Formula & Symmetry & Case & Functional & Remark & Result \\
\hline
ferroelectric LiNbO3 & - & Cu at the Nb position (Cu_Nb) & HSE06 & this method missed its lab check on levels & E_ZPL (electron capture, initial charge -2) 3.02 eV; Franck–Condon shift for electron capture at charge -2 1.07 eV; mean phonon energy of the q → q − 1 electron-capture transition with q = -2 82 meV; HR factor S, lower limit (e⁻ capture, charge state -2) 13.1; classical barrier for nonradiative electron capture in the -2 charge state 0.89 eV; luminescence band maximum for radiative capture of an electron by the defect with charge -2 1.95 eV \\
MgZnSe₂ & #115 & K substitutional on Zn, alloy with ordered site occupancies & DD-RSH-CAM & a lower state may be missing; a charge may not be stable; this method missed its lab check on levels & E_ZPL (electron capture, initial charge 0) 2.88 eV; Franck–Condon shift for electron capture at charge 0 0.44 eV; mean phonon energy of the q → q − 1 electron-capture transition with q = 0 27 meV; HR factor S, lower limit (e⁻ capture, charge state 0) 16.5; classical barrier for nonradiative electron capture in the 0 charge state 3.34 eV; luminescence band maximum for radiative capture of an electron by the defect with charge 0 2.44 eV \\
CuAu-ordered GaAlAs2 & P-4m2 & Rh at the Al position (Rh_Al), an ordered alloy & r2SCAN with HSE06 band edges & - & zero-phonon energy for hole capture at a centre of charge -1 0.97 eV; reorganization energy for hole capture by the q = -1 defect 0.12 eV; average phonon energy for hole capture in charge state -1 30 meV; Huang–Rhys factor (lower bound) for hole capture in the -1 charge state 3.9; classical NMP hole-capture barrier (initial charge state -1) 1.59 eV; full width at half maximum of the emission band at room temperature for hole capture at charge -1 0.19 eV \\
Dy2O3 & Ia-3 & interstitial Pt & r2SCAN with HSE06 band edges & a lower state may be missing & E_ZPL (electron capture, initial charge +2) 2.77 eV; Franck–Condon shift for electron capture at charge +2 1.66 eV; free-to-bound emission linewidth at room temperature (electron capture in charge state +2) 0.81 eV \\
rhombohedral Pb2ZrTiO6 & R3m & Pd interstitial (Pd_i) & DD-RSH-CAM & a lower state may be missing; this method missed its lab check on levels & zero-phonon energy for hole capture at a centre of charge +1 2.34 eV; reorganization energy for hole capture by the q = +1 defect 1.40 eV; peak emission energy Eem for hole capture at charge +1 (if radiative) 0.94 eV; full width at half maximum of the emission band at room temperature for hole capture at charge +1 0.73 eV \\
tetragonal InAlP2 & P-4m2 & B interstitial (B_i) & r2SCAN with HSE06 band edges & a lower state may be missing & zero-phonon energy for hole capture at a centre of charge 0 1.45 eV; reorganization energy for hole capture by the q = 0 defect 0.33 eV; average phonon energy for hole capture in charge state 0 39 meV; Huang–Rhys factor (lower bound) for hole capture in the 0 charge state 8.3; classical NMP hole-capture barrier (initial charge state 0) 0.97 eV; full width at half maximum of the emission band at room temperature for hole capture at charge 0 0.33 eV \\
cubic Sc2O3 & Ia-3 & Fe at the Sc position (Fe_Sc), on the 8a site with 6 O neighbours at a mean 2.12 Å & r2SCAN with HSE06 band edges & this method missed its lab check on levels & zero-phonon energy for hole capture at a centre of charge -1 3.64 eV; reorganization energy for hole capture by the q = -1 defect 0.89 eV; average phonon energy for hole capture in charge state -1 66 meV; Huang–Rhys factor (lower bound) for hole capture in the -1 charge state 13.6; classical NMP hole-capture barrier (initial charge state -1) 2.12 eV; full width at half maximum of the emission band at room temperature for hole capture at charge -1 0.62 eV \\
cubic Mg3CdTe4 & P-43m & O at the Te position (O_Te), an ordered alloy & r2SCAN+rVV10 with HSE06 band edges & may be too deep; a charge may not be stable & zero-phonon energy for hole capture at a centre of charge -1 2.50 eV; reorganization energy for hole capture by the q = -1 defect 0.68 eV; average phonon energy for hole capture in charge state -1 24 meV; classical NMP hole-capture barrier (initial charge state -1) 1.23 eV; full width at half maximum of the emission band at room temperature for hole capture at charge -1 0.46 eV \\